Simulation summary

When the product complex of the gas-phase protolysis Ti(CH3CH(CH3)O)4 + HCOOH → Ti(CH3CH(CH3)O)3(HCOO) + CH3CH(CH3)OH (singlet spin state) is calculated with PW6B95-D3(BJ)//ωB97X-D3(BJ) (remark: not checked against measurements), the ΔH(298 K) relative to separated reactants is -64.0 kJ mol⁻¹.

We ran r2SCAN on HSE06 geometries on a titanium–barium defect pair (TiHf–BaHf) in monoclinic HfO2 in P21/c, no. 14 (charge -3, spin 1/2, about C1 symmetry, nucleus: Ba with 8 O at 2.39 to 3.37 Å, part of the defect, 3.64 Å from the atom with the most spin) (remark: the isotropic part lacks core polarization) and found that its isotropic ¹³⁷Ba hyperfine coupling a is -2.82 MHz and its anisotropic ¹³⁷Ba hyperfine parameter b (A∥ = a + 2b) is -0.56 MHz.

We ran r2SCAN ΔSCF on r2SCAN+rVV10 geometries on a surface C atom (bonded to 3 H, and to C of the adsorbate; 0.1 Å below the adsorbate-free surface's top heavy atom) beside reacted acetylacetone (enol) (turned into C6H11O2 (with CH3 from the slab, on Si)) on OSiMe3- and OH-terminated amorphous SiO2 (2.1 and 2.1 per nm², respectively) (adsorbed at an areal density of 0.69/nm²) (remark: its lab check passed, but had no case like this; one small patch, and a learned potential made the glass; the surface is metastable, as it has a lower form; other products may be lower) and found that its binding energy Eb of the carbon 1s level with respect to the vacuum level of the surface without adsorbates (calibrated to one measured line) is 289.44 eV.

When a Ga atom (bonded to 4 O; 3.07 Å from the defect) at an O vacancy (charge +2; the missing O was bonded to 3 Ga; nearest metals Ga at 2.2 Å, Ga at 2.6 Å, Ga at 2.9 Å, Ga at 3.1 Å and Ga at 3.1 Å) in amorphous InGaO_x (In/Ga = 1/5) is calculated with r2SCAN (remark: not checked against measurements; a learned potential made the glass; without the cell's charged background, about 0.2 eV higher per unit of positive charge; with the core hole its sign may differ), the initial-state Ga 1s binding energy relative to the average for gallium in the defect-free film is 0.29 eV and the initial-state ΔBE(Ga 1s) vs. the same atom without the defect is 0.26 eV.

When a random O atom in amorphous InGaO_x (In/Ga = 1/1) (without defects) is calculated with LAK with a full core hole on r2SCAN geometries (remark: such values missed their lab check; a learned potential made the glass), the onset energy E_onset of the O K absorption edge at 0.25 Mb (average of 64 site values, 1 eV broadening, calibrated against the measured ZnO peak) is 532.06 eV, the lower end of the range of oxygen K-edge onsets across 64 sites (defined at 0.25 Mb, 1 eV spectral broadening, energy axis calibrated with the measured ZnO peak) is 530.95 eV, the highest O K-edge XAS onset energy among 64 sites (at a cross section of 0.25 Mb, broadened by 1 eV, aligned to the experimental ZnO peak) is 533.08 eV, the 1σ spread in the O K-edge onset energy across 64 sites is 0.48 eV, the O K-edge absorption onset averaged over the 15 sites bonded to 2 In and 1 Ga (0.25 Mb threshold, 1 eV broadening, calibrated to the measured ZnO peak) is 531.82 eV and the O K-edge absorption onset averaged over the 12 sites bonded to 2 In and 2 Ga (0.25 Mb threshold, 1 eV broadening, calibrated to the measured ZnO peak) is 532.32 eV.

We ran optB86b-vdW on r2SCAN geometries on Mg on Ta's site in TaN in P-62m (the lowest of the inequivalent sites) (remark: not checked against measurements; may not be converged with the cell's size) and found that its heat of solution of magnesium (references: bulk Mg and bulk Ta) is 0.51 eV.

When rock salt GaN with Sr on 4.17% of the cation sites and Ti on 4.17% of the cation sites (stress-free, one quasi-random Ga44Sr2Ti2N48 cell) is calculated with r2SCAN+rVV10, the effective coordination number of Ga is 5.8, the average bond distance of Ga to its bonded neighbors is 2.110 Å, the effective coordination number of Ti is 5.8, the average bond distance of Ti to its bonded neighbors is 2.094 Å, the effective coordination number of Sr is 6.0 and the average bond distance of Sr to its bonded neighbors is 2.376 Å.

When an O atom (bonded to 3 Ga; 3.89 Å from the defect) at an O vacancy (charge +2; the missing O was bonded to 3 Ga; nearest metals Ga at 1.5 Å, Ga at 2.0 Å, Ga at 2.8 Å, Ga at 3.0 Å and Ga at 3.4 Å) in amorphous GaZnO_x (Ga/Zn = 5/1) is calculated with LAK on r2SCAN geometries (remark: such values missed their lab check; a learned potential made the glass), the nuclear quadrupole coupling constant C_Q of ¹⁷O is 4.84 MHz.

We ran r2SCAN on Co diffusion along the Σ11 (113)[1-10] symmetric tilt grain boundary in fcc Cu (remark: this method missed its lab check) and found that its energy penalty for substitutional occupancy by Co relative to its most stable state there is 0.00 eV, its energy of the Co_Cu–V_Cu pair relative to the most stable Co state there is 0.98 eV and its ΔE of the Co interstitial or interstitialcy vs. the most stable Co configuration there is 2.01 eV.

We ran HSE06 on r2SCAN geometries on a Ga atom (neighbours O at 1.84, 1.86, 1.86 and 1.89 Å; nearest metal Ga at 3.22 Å; 2.24 Å from the defect) at interstitial H (charge +1; as a hydroxyl; nearest metals Ga at 2.2 Å, Ga at 2.4 Å, Ga at 2.5 Å, In at 2.9 Å and Ga at 3.3 Å) in amorphous InGaO_x (In/Ga = 1/2) (remark: such values missed their lab check; a learned potential made the glass) and found that its nuclear quadrupole coupling constant C_Q of ⁷¹Ga is 17.6 MHz and its asymmetry parameter of the nuclear quadrupole interaction is 0.23.

We ran r2SCAN on HSE06 geometries on a nitrogen–gallium defect pair (NO–GaHf) in HfZrO4 in Pc, no. 7 (polar orthorhombic phase, Hf and Zr in alternate (001) planes, charge -1, spin 1/2, on the O site with 2 Hf and 1 Zr at a mean 2.11 Å, about C1 symmetry, nucleus: N with 1 Ga at 1.95 Å, 1 Hf at 2.22 Å and 1 Zr at 2.25 Å, part of the defect and with the most spin) (remark: this charge is never the stable one) and found that its e²Qq/h (¹⁴N) is 5.22 MHz and its local spin population from Voronoi analysis is 0.862 electrons.

We ran PBEsol on HSE06 geometries on a phosphorus–carbon defect pair (PIn–CP) in ZB InP (charge 0, spin 1/2, about Cs symmetry, nucleus: P with 3 In at 2.56 to 2.58 Å and 1 P at 2.60 Å, with the most spin) and found that its local spin population from Voronoi analysis is 0.195 electrons.

When a hydrogen–nitrogen defect pair (H_i–N_B) in hexagonal BN (at the measured lattice, charge 0, spin 1/2, about Cs symmetry, nucleus: B with 3 N at 1.44 to 1.45 Å, 3.06 Å from the atom with the most spin, mean of 2 alike) is calculated with r2SCAN on HSE06 geometries (remark: in a test radical the isotropic part was over 25% off the all-electron value), the a_iso(¹¹B) is -0.06 MHz and the axial part b of the boron-11 hyperfine tensor (where A∥ = a + 2b) is 0.71 MHz.

When the reaction SiH2I2* → SiHI2* + H* on Si-terminated C54-TiSi2(111) precovered with 8.8 Br per nm² (1.36 nm² cell) is calculated with harmonic transition-state theory on rev-vdW-DF2 (remark: this method missed its lab check on clean surfaces' barriers; the surface itself rearranges; the layer rearranges into a lower form than its reference; the layer has a lower arrangement that the search missed; the barrier may be too high, as the path starts above the reactants' lowest state; counts from the reactant's rearranged layer; the top may be too high, as its layer is in a higher form than the reactant's; the search may have missed a lower arrangement of the layer; may include a further rebuilding of the surface; the layer is metastable), the log10 of the forward rate coefficient in s⁻¹ at 200 °C is -8.4, the log10 of the forward rate coefficient in s⁻¹ at 300 °C is -4.7 and the log10 of the forward rate coefficient in s⁻¹ at 400 °C is -2.1.

We ran r2SCAN ΔSCF on r2SCAN+rVV10 geometries on a surface Al atom (bonded to 9 Al, and to O of the adsorbate; 0.1 Å above the adsorbate-free surface's top heavy atom; one of 3 alike) beside reacted N2O (split into N2 (with no bond to the surface) and O (on Al)) on bare Al(111) (coverage 0.91 per nm²) (remark: its lab check passed, but had no case like this; other products may be lower) and found that its Al 2p3/2 BE (vs. EF, one-point calibration to experiment) is 73.13 eV, its Al 2p3/2 BE shift from the substrate signal is 0.48 eV, its Al 2p3/2 XPS shift due to initial-state effects, measured from the substrate's own peak is 0.39 eV and its Al 2p3/2 final-state shift vs. the substrate line is 0.09 eV.

We ran rev-vdW-DF2 on the band of the Mo-O stretch of O bonded to Mo and Ru (one mode per cell) at the reacting site after the step MoO2Cl2 → MoO2Cl* + Cl* on Ru(0001) with a (2×2) O adlayer at quarter-monolayer coverage in hcp hollows (supercell cross-section 1.0 nm²) (remark: such values missed their lab check in r2SCAN+rVV10; the product may have lower forms) and found that its vibrational frequency in the harmonic approximation is 770 cm^-1.

When a Ga atom (bonded to 4 O; 3.28 Å from the defect) at an O vacancy holding one H (charge -1; as H on metal; the missing O was bonded to 2 In and 1 Zn; nearest metals In at 1.8 Å, In at 1.9 Å, Zn at 2.2 Å, Ga at 3.3 Å and Zn at 3.5 Å) in a-InGaZnO4 model prepared by cooling at 3 K/ps is calculated with r2SCAN (remark: such values missed their lab check; a learned potential made the glass; it may ionize in a larger cell; metals trap two of the electrons, and in HSE06 such forms are almost never as stable as charge +1), the nuclear quadrupole coupling constant C_Q of ⁷¹Ga is -10.9 MHz and the asymmetry parameter of the nuclear quadrupole interaction is 0.85.

We ran transition-state theory on RPBE with r2SCAN+rVV10's prefactor on a single Mo adatom at a B step (with a triangular microfacet) of Ag(111) (remark: the same calculation in r2SCAN+rVV10 missed its lab check on barriers; the adatom is metastable, as it's lower once it enters or rearranges the surface; the prefactor is assumed, and may be tenfold off; only a scale, as the barrier is under 3 kT) and found that its step-edge exchange rate per path for adatom descent at 25 °C is 7.9e+10 s⁻¹, its step-edge exchange rate per path for adatom descent at 100 °C is 1.3e+11 s⁻¹, its step-edge exchange rate per path for adatom descent at 250 °C is 2.5e+11 s⁻¹ and its step-edge exchange rate per path for adatom descent at 400 °C is 3.5e+11 s⁻¹.

We ran LAK on r2SCAN geometries on Ge (Fd-3m) with S on 1.56% of the Ge sites (6.8×10²⁰ cm⁻³) (periodic array of neutral dopants, at the undoped r2SCAN lattice, no spin-orbit coupling, conduction band edge taken at L) (remark: not checked against measurements; a negative gap means that bands overlap; its carriers are neither clearly free nor bound) and found that its computed HOMO–LUMO gap of the doped supercell over the sampled k-points is -0.113 eV.

When a 2-atom Bi cluster on monolayer 1T-SnS2 (lowest form found, unreacted with the surface) is calculated with HSE06+D3(BJ)//r2SCAN+rVV10 (remark: the same calculation in r2SCAN+rVV10 missed its lab check), the average binding energy per atom of the supported cluster, free-atom reference (positive = bound) is 1.52 eV.

When [VO(C3H2O4)(H2O)3] dissolved in water (octahedral, doublet, ligand bound by 2 carboxyl O; ligand, in any protonation state: malonate) is calculated with B3LYP-D4/C-PCM with 12 explicit outer waters, the mean vanadium–carboxyl oxygen bond length is 1.972 Å, the average V–O(oxo) bond length is 1.599 Å, the average V–O distance to the coordinated water molecules is 2.151 Å, the nHB donated to outer-shell waters is 6 and the number of H-bonds accepted by the solute from the outer waters is 6.

We ran HSE06 on V_P near the interface of pseudomorphic In0.5Ga0.5P on GaAs(001) (z = 6.3 Å into In0.5Ga0.5P, with z = 0 at interface 1, site surrounded by 2 Ga and 2 In nearest neighbours) (remark: one site in one model; this method missed its lab check) and found that its effective correlation energy U (negative for negative-U behavior), charge state 0 is -0.01 eV and its effective correlation energy U (negative for negative-U behavior), charge state -1 is 0.52 eV.

When gaseous HCOF (name: formyl fluoride) is calculated with binary-encounter-Bethe (BEB) theory on G0W0 levels//ωB97X-D3(BJ) (remark: this method missed its lab check), the total electron-impact ionization cross section at the peak is 4.52 Å².

When a phosphorus–phosphorus defect pair (PSi–PSi) in beta-Si3N4 in P63/m, no. 176 (spin magnetic moments of 1 and 0 μB in charge states +1 and 0, respectively, metastable in charge state +1) is calculated with HSE06 (remark: it has rearranged away from the named sites; one charge is never the lowest (negative U); such values missed their lab check), the lattice relaxation energy in charge state +1, starting from the relaxed structure of charge state 0 is 1.24 eV, the S (q = +1, from the q = 0 geometry) is 26, the effective vibrational quantum ħΩ at charge +1 along the generalized coordinate Q between charge states +1 and 0 is 42 meV, the lattice relaxation energy in charge state 0, starting from the relaxed structure of charge state +1 is 1.54 eV, the S (q = 0, from the q = +1 geometry) is 28 and the effective vibrational quantum ħΩ at charge 0 along the generalized coordinate Q between charge states +1 and 0 is 50 meV.

When the gas-phase protolysis Pt(MeCp)(CH3)3 + HBr → Pt(MeCp)(CH3)2Br + CH4 is calculated with PW6B95-D3(BJ)//ωB97X-D3(BJ) (remark: the same calculation in ωB97M-V missed its lab check on transition metals' reaction enthalpies), the ΔH_rxn at 298 K is -106.2 kJ mol⁻¹.

When the recoil ejection of O from the surface of bare tetragonal SrTiO3(001), SrO-ended (kick along the outward normal to the O atom, which has 1 O-Ti and 4 O-Sr bonds to the surface and is outermost, 1.21 nm² cell at 0 K) is calculated with r2SCAN molecular dynamics (remark: not checked against measurements; the fragment may still share charge with the slab where its flight was stopped), the threshold recoil energy is 9.59 eV and the recoil-threshold to frozen-atom-removal energy ratio is 1.10.

When the gas-phase ligand exchange TiH2Br2 + AlH3 → TiH3Br + AlH2Br is calculated with collision-limit rate theory on PBE0-D3(BJ)//ωB97X-D3(BJ) (remark: not checked against measurements; no saddle was found, and the real rate may be far lower; the pair may lose H2 instead; one step's saddle wasn't found in DFT; the pair may be trapped as a complex), the common logarithm of an upper bound on the second-order rate coefficient in cm³ molecule⁻¹ s⁻¹ at 100 °C in the infinite-pressure limit is -15.6, the common logarithm of an upper bound on the second-order rate coefficient in cm³ molecule⁻¹ s⁻¹ at 200 °C in the infinite-pressure limit is -14.1, the common logarithm of an upper bound on the second-order rate coefficient in cm³ molecule⁻¹ s⁻¹ at 300 °C in the infinite-pressure limit is -13.1 and the common logarithm of an upper bound on the second-order rate coefficient in cm³ molecule⁻¹ s⁻¹ at 400 °C in the infinite-pressure limit is -12.4.

We ran ωB97M-V//ωB97X-D3(BJ) on the gas-phase protolysis Si(CH3)2(OCH3)2 + CH3OH → Si(CH3)(OCH3)3 + CH4 (remark: this method missed its lab check on activation energies) and found that its Δ‡H at 298 K (singlet PES, referenced to separated reactants) is 159.8 kJ mol⁻¹.

When a bilayer of PtSSe (S-Pt-Se from the bottom) on PtSSe (Se-Pt-S from the bottom) sliding from AcB CaB to AcB AbC stacking (sites labeled bottom to top, uppercase for anions and lowercase for cations) is calculated with rev-vdW-DF2 (remark: not checked against measurements), the in-plane lattice constant held at the single-layer value is 3.628 Å, the change in the electrostatic potential rise from the vacuum below to the vacuum above is 199.1 mV, the 2D ferroelectric polarization (half the magnitude of the out-of-plane dipole change per area on switching) is 0.881 pC/m, the second-order 2D elastic constant C11 of a single sheet is 76.7 N/m and the second-order 2D elastic constant C12 of a single sheet is 20.9 N/m.

When OH adsorbed on Mo(110) already carrying 2.7 N(CH3)2 adsorbates per square nanometre (cell cross-section 1.12 nm^2) is calculated with rev-vdW-DF2 (remark: this method missed its lab check on clean surfaces), the formation energy w.r.t. H2O(g) + H2(g) is -1.34 eV and the ΔE_ads relative to the clean surface (positive = weaker adsorption) is 0.07 eV.

We ran r2SCAN+rVV10//rev-vdW-DF2 on the reaction SiHCl3* → SiHCl2* + Cl* on Ni-terminated δ-Ni2Si(100) (axes b < a < c) precovered with 5.7 Cl per nm² (1.05 nm² cell) (remark: the same calculation in rev-vdW-DF2 missed its lab check on clean surfaces' barriers; the layer rearranges into a higher form than its reference, and a lower one may exist; the barrier may be too high, as the path starts above the reactants' lowest state) and found that its reverse activation barrier from the separately adsorbed products is 1.44 eV.

When fluorine on the phosphorus site (FP) in zinc-blende BP in F-43m, no. 216 (1×10²⁰ defects per cm³ in the -1 charge state, 1 unpaired spin each, F displaced from the lattice site, without phonon-carrier scattering) is calculated with PBEsol (partly with r2SCAN force constants) + T-matrix and Boltzmann transport (remark: the same calculation in r2SCAN missed its lab check on dopants that give free carriers; leaves out scattering by the defect's spin or reorientation; from a small supercell, whose images affect the defect strongly), the mode-averaged phonon-defect scattering rate at ν = 1.5 THz is 0.33 ns⁻¹, the mode-averaged phonon-defect scattering rate at ν = 2 THz is 1.1 ns⁻¹, the mode-averaged phonon-defect scattering rate at ν = 3 THz is 8.6 ns⁻¹, the mode-averaged phonon-defect scattering rate at ν = 4 THz is 160 ns⁻¹, the mode-averaged phonon-defect scattering rate at ν = 6 THz is 140 ns⁻¹ and the mode-averaged phonon-defect scattering rate at ν = 8 THz is 140 ns⁻¹.